Calculated properties

- NaHTe [P4/nmm]: LDA (VWN) electron band mass 0.35 mₑ